Calculated properties

| crystal | functional | remark | result |
|---|---|---|---|
| MgTe0.5625S0.4375/ZnTe heterojunction grown on GaSb(001) | HSE06 with spin–orbit coupling | - | barrier height for electrons going from MgTe0.5625S0.4375 to ZnTe 0.020 eV; barrier height for holes going from MgTe0.5625S0.4375 to ZnTe -0.955 eV; calculated bandgap of MgTe0.5625S0.4375 2.893 eV; calculated bandgap of ZnTe 1.959 eV |
| YSc0.5Al0.5O3/Na0.5K0.5TaO3 heterojunction grown on SrTiO3(001) | a dielectric-dependent hybrid with spin–orbit coupling | this method failed a lab check: barrier for electrons | barrier height for electrons going from YSc0.5Al0.5O3 to Na0.5K0.5TaO3 -2.832 eV |
| Ge0.6875Si0.3125/Ge heterojunction grown on Si0.25Ge0.75(001) | HSE06 with spin–orbit coupling | - | barrier height for electrons going from Ge0.6875Si0.3125 to Ge 0.102 eV; barrier height for holes going from Ge0.6875Si0.3125 to Ge -0.300 eV; calculated bandgap of Ge0.6875Si0.3125 0.902 eV; calculated bandgap of Ge 0.704 eV |
| Al0.8125In0.1875Sb/Ga0.0625Al0.9375Sb heterojunction grown on GaSb(001) | HSE06 with spin–orbit coupling | - | barrier height for electrons going from Al0.8125In0.1875Sb to Ga0.0625Al0.9375Sb 0.006 eV; barrier height for holes going from Al0.8125In0.1875Sb to Ga0.0625Al0.9375Sb 0.110 eV; calculated bandgap of Al0.8125In0.1875Sb 1.307 eV; calculated bandgap of Ga0.0625Al0.9375Sb 1.423 eV |